crystal & symmetry & system & theory & remark & substitution energy E_sub [eV] \\
\hline
tetragonal NbIr & P4/mmm & Cr-on-Nb substitution, substitution level 1/16 & r²SCAN+rVV10 & - & 0.89 \\
rhombohedral Fe2SnBiO6 & R3 & Ir-on-Fe substitution (3-fold site), substitution level 1/8 & BEEF-vdW & not the ground state; doubtful: it includes the strain energy of another functional's geometry & 1.82 \\
monoclinic Ge4SSe3 & P2_1 & I-on-Se substitution (site 1 of 3), substitution level 1/12 & r²SCAN+rVV10+SOC & doubtful: it includes the strain energy of another functional's geometry & 1.04 \\
Co2PdSi2 & P4/mbm & Ge substituting for Si, 1 in 12 & MACE-MPA-0 (machine-learned potential) & - & 0.79 \\
rhombohedral Li7TaO6 & R3 & Mn-on-Li substitution (site 1 of 3), substitution level 1/14 & AM05 & doubtful: it includes the strain energy of another functional's geometry & 4.27 \\
NbRu2Cu & P4/mmm & Ag substituting for Ru, 1 in 16 & r2SCAN & - & 0.60 \\
orthorhombic PbN2S2 & P2_12_12_1 & Se-on-S substitution (1-fold site), substitution level 1/16 & rVV10 & - & 0.33 \\
hexagonal TaSe2 & P-6m2 & Mg-on-Ta substitution (site 3 of 3), substitution level 1/16 & HSE06+D3(BJ) & doubtful: the cells may differ in a second way, such as a distortion that only some of them made, so their differences needn't come from the stated change & 1.52 \\
monoclinic In3GaS4 & P2/m & As-on-S substitution (site 1 of 4), substitution level 1/16 & r2SCAN & - & 2.17 \\
A15 Ti3Ir & - & Re-on-Ti substitution, substitution level 1/24 & PET-OMat-S (machine-learned potential) & - & -0.08 \\
cubic AlN & Fm-3m & As-on-N substitution, substitution level 1/27 & r2SCAN & - & 9.09 \\
wurtz-kesterite Ag2FeSiS4 & - & Bi-on-Si substitution, substitution level 1/4 & r2SCAN & - & 2.21 \\
trigonal Nb2Si3C5 & P3m1 & N-on-C substitution (site 3 of 5), substitution level 1/20 & r²SCAN+rVV10 & - & -2.03 \\
layered LiNbO2 & - & W-on-Nb substitution, substitution level 1/8 & HSE06 & doubtful: it includes the strain energy of another functional's geometry & 4.07 \\
rhombohedral In2Ga2N3As & R3m & Zn-on-In substitution (4-fold site), substitution level 1/8 & r2SCAN & doubtful & 0.00 \\
cubic Ta2WMo & F-43m & Ag-on-Mo substitution, substitution level 1/8 & PBEsol & doubtful & 2.10 \\